Calculated properties

According to RPBE ΔSCF on r2SCAN+rVV10 geometries, a C atom (in C2H5; bonded to 3 H and C) of reacted EtI (split into C2H5 (on Ru) and I (on Ru)) on adsorbate-free Ru(0001) (coverage = 0.99/nm2) (remark: its lab check passed, but had no case like this; other products may be lower) has a core-level C 1s binding energy (from the Fermi level, calibrated to one measured line) of 284.38 eV.
According to LAK on r2SCAN geometries, a Ga atom (bonded to 4 O at 1.79 to 1.95 Å) in amorphous In-Ga-O with In:Ga = 1:5 (non-defective cell, melt-quench realization 1) (remark: such values missed their lab check; a learned potential made the glass) has a quadrupole coupling C_Q of ⁷¹Ga of 27.0 MHz.
At the ωB97M-V//ωB97X-D3(BJ) level, the gas-phase dissociation SiPhF2 → SiPhF + F (remark: not checked against measurements) shows a bond dissociation energy at 0 K of 4.88 eV.
At the ωB97M-V/C-PCM//B3LYP-D4 level, the rupture of the Ge–O linkage of Ge(OH)3-OH by HF acting together with H3O⁺ in water (1 M pre-complexed etchant, +3 explicit H2O, associative route) (remark: this method missed its lab check) shows a Gibbs energy barrier at 25 °C (largest rise from the reactants or any minimum reached first) of 42.4 kJ/mol and a log10 of the Eyring rate per bond in s⁻¹ (25 °C, 1 mol/L of preassociated etchant) of 5.4.
According to rev-vdW-DF2, Al3Ti (110) (space group I4/mmm, #139) (outer planes as cut: Al2/AlTi/Al2/AlTi at depths of 0.0/1.4/2.7/4.1 Å, axes: 3.8 × 3.8 × 8.6 Å) (remark: not checked against measurements) has a work function of 4.3 eV.
According to PBEsol, an isolated W adatom on one Ag layer pseudomorphic with Pt(111) (remark: the same calculation in r2SCAN+rVV10 missed its lab check on metal adatoms; the added element's arrangement is assumed) has an adsorption energy from the free atom (negative if bound) of -2.953 eV.
According to PBEsol on r2SCAN+rVV10 geometries, the Zr_Nb defect at the (11-20) 180° domain wall in R3c LiNbO3 (Y-wall geometry, charge state -1, defect at (0.5, 0.5, 0.5) in the paraelectric parent's rhombohedral setting, one defect per 82 Å² of wall area) (remark: not checked against measurements; uncorrected for its images' field, which can attract the wall) has a barrier for the wall to step through the defect (easier direction) of 0.112 eV, a barrier for the wall to step through the defect (harder direction) of 0.113 eV, a highest overall climb for the wall to pass the defect (easier direction) of 0.261 eV and a highest overall climb for the wall to pass the defect (harder direction) of 0.262 eV.
According to transition-state theory on rev-vdW-DF2//r2SCAN+rVV10, the reaction Si2H6(g) + H* → Si2H5* + H2(g) (exchange with a surface group; the molecule's Si atom gives one of its own H atoms to the leaving group, and takes the surface's) at a surface Ge atom next to Ge on H/Si(001)-(2×1) (2.36 nm² slab cell) (remark: not checked against measurements) has a log10 of the rate of crossing the barrier in s⁻¹ (from the gas at 1 Torr, per free site, 400 °C) of -9.5, a log10 of the rate of crossing the barrier in s⁻¹ (from the gas at 1 Torr, per free site, 600 °C) of -6.4, a log10 of the rate of crossing the barrier in s⁻¹ (from the gas at 1 Torr, per free site, 800 °C) of -4.5, a log10 of the rate of crossing the barrier in s⁻¹ (from the gas at 1 Torr, per free site, 1000 °C) of -3.1, a log10 of the rate constant of crossing the barrier in s⁻¹ (from the adsorbed state, 400 °C) of -1.2 and a log10 of the rate constant of crossing the barrier in s⁻¹ (from the adsorbed state, 600 °C) of 2.3.
At the r2SCAN level, Ru at the Σ13 (431)[-111] STGB in bcc Mo (solute concentration at the boundary of 1 atom/1.01 nm²) (remark: only its sign was checked against measurements) shows a Rice-Wang change in the work of separation per solute atom (negative if embrittling) (solute at its most stable site on either fracture surface) of 0.04 eV and a change in the work of separation per area (solute at its most stable site on either fracture surface) of 0.01 J/m².
At the r2SCAN+rVV10 level, wurtzite-type Al0.83Sc0.17N with yttrium substituted on 2.08% of the cation sites (fully relaxed Al39Sc8YN48 supercell, one special quasi-random structure) shows a volume per cation site of 22.16 Å³, a c/a ratio of 1.573 and a mean internal parameter u of 0.3867.
According to BEEF-vdW on rescaled rev-vdW-DF2 geometries, one rhodium atom incorporated on the scandium sublattice of Al3Sc at 4.9 Å below the Al/Sc-terminated (111) face (remark: the same calculation in rev-vdW-DF2 missed its lab check on pure metals) has a substitution energy (Rh taken from solid Rh, Sc returned to solid Sc) of 0.90 eV.
According to PBEsol, Σ3 (111)[1-10] symmetric tilt grain boundary of CsCl-structured NiAl with substitutional Mn on Ni sites (boundary loaded with 1.76 solute atoms per nm²) (remark: not checked against measurements) has a segregation energy from the same sort of site in bulk NiAl (negative if bound) (most stable site) of -0.28 eV.
At the harmonic transition-state theory on r2SCAN+rVV10//rev-vdW-DF2 level, the splitting of adsorbed SiHOCH3 into adsorbed SiOCH3 and one hydrogen adatom on the silicon-terminated (210) face of HfSi (axis lengths b < c < a) (remark: the same calculation in rev-vdW-DF2 missed its lab check on barriers) shows a log10 of the forward rate constant in s⁻¹ (200 °C) of 7.3, a log10 of the forward rate constant in s⁻¹ (300 °C) of 8.4, a log10 of the forward rate constant in s⁻¹ (400 °C) of 9.1 and a log10 of the backward rate constant in s⁻¹ (300 °C, per site at unit coverages) of 11.1.
According to ωB97M-V/SMD//B3LYP-D4, aqueous Ge–H oxidation of GeH3-H with peracetic acid as the oxidant (3 extra explicit waters, c(etchant) = 1 mol/L, oxidation in one step) (remark: this method missed its lab check) has an electronic energy of the reactant complex relative to the separated reactants of -18.7 kJ/mol and an electronic energy of the product complex relative to the separated reactants of -394.8 kJ/mol.
According to HISS, the oxygen vacancy in HfO4Zr (space group Pc, #7) (O site, CN = 2 Hf + 2 Zr, ⟨d⟩ = 2.19 Å, M = 0 μB (q = 0) and 1 μB (q = -1), metastable geometry for q = 0) (remark: such values missed their lab check) has a vertical photoionization energy (electron release from charge -1) of 1.61 eV.
According to r2SCAN, Ti at the Σ3 (111)[1-10] symmetric tilt grain boundary (coherent twin) in fcc Ir (1.3 solute atoms per nm²) (remark: this method missed its lab check) has a segregation energy from its most stable site in bulk Ir (negative if bound) (most stable site) of -0.14 eV.
At the HSE06 level, a native oxygen interstitial in bixbyite O3Y2 (charge -1, spin 1/2, about C1 symmetry, nucleus: O with 4 Y at 2.24 to 2.34 Å and 1 O at 2.29 Å, 2.29 Å from the atom with the most spin) (remark: this charge is never the stable one) shows an isotropic ¹⁷O hyperfine coupling a of -55.7 MHz, an axial ¹⁷O hyperfine coupling b (A∥ = a + 2b) of -42.8 MHz, a quadrupole coupling eQVzz/h of ¹⁷O of -3.86 MHz, a field-gradient asymmetry η of 0.34, a net spin on the atom (in its Voronoi cell) of 0.261 electrons and a net s spin on the atom (in its PAW sphere) of 0.009 electrons.
At the r2SCAN+rVV10 level, one Xe atom in hydrogenated amorphous silicon carbonitride (SiCN:H) with 39% H (modelled as Si36N22C28H54) (at one cell's bottleneck, centred 0.98 Å from the nearest atom of the undisturbed glass, closest contact Xe to H 2.59 Å, at the transition state) (remark: the glass is a bond-switching model) shows a harmonic wavenumber of the guest with the glass held still (highest mode) of 120 cm-1 and a harmonic wavenumber of the guest with the glass held still (2nd highest mode) of 100 cm-1.
At the r2SCAN+rVV10 level, a Pbcn SnO2 (110) slab model (α-PbO2 prototype, 6 cation layers, no substrate) (indexed with a = 4.7 Å, b = 5.7 Å, c = 5.2 Å, no adsorbates) (remark: the same calculation in HSE06 missed its lab check; the k-mesh can miss a band edge) shows an ionisation energy (from the bulk band edge, mean of both faces) of 7.91 eV.
At the r2SCAN with HSE06 band edges level, a substitutional sulfur impurity at the oxygen site in monoclinic Ga2O3 (4i site, CN = 3 (Ga), mean d = 1.91 Å) (remark: a further charge may be stable) shows a highest stable charge of 6 e and a lowest stable charge of 0.00 e.
According to a collision-limit estimate on CCSD(T)//PBE0-D3(BJ), the gas-phase reaction Cu(acac)(CNMe) → Cu(acac) + CNMe (CNMe: methyl isocyanide, acac: acetylacetonato) (remark: not checked against measurements) has a log10 of an upper bound on the high-pressure rate constant in s⁻¹ (200 °C) of -1.6, a log10 of an upper bound on the high-pressure rate constant in s⁻¹ (300 °C) of 1.8 and a log10 of an upper bound on the high-pressure rate constant in s⁻¹ (400 °C) of 4.2.
At the transition-state theory on r2SCAN+rVV10 level, H2 adsorbed on Cu2O(100) with 5.6 bridging OH per nm² (a model of copper's native oxide), carrying the product of RuCp2 → C10H9Ru* + H* (by C-H scission, and then H2O leaves to the gas, taking the surface's OH with it) (1.43 nm² cell, gas at 10 Pa) (remark: not checked against measurements; the precursor's own reaction is doubtful) shows a log10 of the equilibrium fractional coverage by the intact molecule, ignoring reactions (250 °C) of -7.5.
According to HSE06, a substitutional arsenic impurity at the silicon site in beta-N4Si3 (charge -2, spin 1/2, about C1 symmetry, nucleus: N with 2 Si at 1.71 Å and 1 As at 1.91 Å, 1.91 Å from the atom with the most spin) (remark: this charge is never the stable one) has an isotropic ¹⁴N hyperfine coupling a of 0.97 MHz, an axial ¹⁴N hyperfine coupling b (A∥ = a + 2b) of 2.44 MHz, a quadrupole coupling eQVzz/h of ¹⁴N of -3.01 MHz, a field-gradient asymmetry η of 0.63, a net spin on the atom (in its Voronoi cell) of 0.048 electrons and a net s spin on the atom (in its PAW sphere) of 0.001 electrons.
At the r2SCAN+rVV10 level, a-TiO2(101) (a = anatase), initially bare, with 1.7 O per nm² each replaced by 2 Cl (lateral cell area of 1.16 nm²) shows a shift of the vacuum level from the unmodified surface (against the potential deep in the slab) of 0.83 eV.
According to RPBE + Boltzmann transport, AgPPd5 (space group P4/mmm, #123) (remark: the same calculation in r2SCAN missed its lab check) has a phonon-limited resistivity at 295 K (along a) of 10.3 μΩ cm, a phonon-limited resistivity at 295 K (along c) of 13.2 μΩ cm and a phonon-limited resistivity at 295 K (averaged over directions) of 11.1 μΩ cm.
At the ωB97M-V//ωB97X-D3(BJ) level, gaseous c-C5F10 (name: decafluorocyclopentane) shows a F 2p share of the orbital emptied by vertical ionization of 57 %, a C 2p share of the orbital emptied by vertical ionization of 36 %, a share of the orbital emptied by vertical ionization that lies outside the free atoms' occupied shells of 5 % and a root-mean-square radius of the orbital emptied by vertical ionization of 1.9 Å.
According to HSE06, a substitutional beryllium impurity at the tungsten site in 2H-Se2W has a highest stable charge of 0.00 e.
According to r2SCAN-D4//ωB97X-D3(BJ), the gas-phase dissociative ionization e⁻ + TeH(SMe) → Te(SMe)⁺ + H + 2 e⁻ (remark: not checked against measurements; a ground state's spin is unsure) has a thermochemical threshold energy at 0 K of 10.55 eV.
According to r2SCAN ΔSCF on r2SCAN+rVV10 geometries, an N atom (in C12H31MoN4; bonded to C and Mo) of the adsorbed product of the step O-H* + Mo(NtBu)2(NMe2)2 → O-Mo(NtBu)(NHtBu)(NMe2)2* on hydroxylated α-cristobalite SiO2(101) (single silanols, 4.9 OH/nm²) (coverage = 0.61/nm2) (remark: its lab check passed, but had no case like this; the product may have lower forms) has a core-level N 1s binding energy (from the vacuum level of the adsorbate-free surface, calibrated to one measured line) of 403.34 eV.
At the rev-vdW-DF2 level, an ordered monolayer of the sulfonic acid C12H26O3S (R-SO3H → RSO3* + H*, R = dodecyl, H* on a surface anion) on clean (-111) surface of monoclinic ZrO2 (packing density 2.25 molecules/nm², 1 per supercell) shows a number of gauche bonds in the tails of 0 per cell, a mean number of bonds to the surface of 2 per molecule and a mean bond length from the molecule's O to the surface's Zr of 2.25 Å.
According to r2SCAN, an O atom (bonded to 3 In and 1 Zn at 1.96 to 2.42 Å) in amorphous In-Zn-O with In:Zn = 5:1 (non-defective cell, melt-quench realization 1) (remark: such values missed their lab check; a learned potential made the glass) has a quadrupole coupling C_Q of ¹⁷O of 3.09 MHz and a field-gradient asymmetry η of 0.74.
At the r2SCAN+rVV10 level, a 180° ferroelectric domain wall lying in the (11-20) plane of wurtzite AlN ((11-20) armchair IDB, εxx = εyy = -4% with z ∥ c) (remark: this method missed its lab check) shows an expansion across the wall of 3 pm.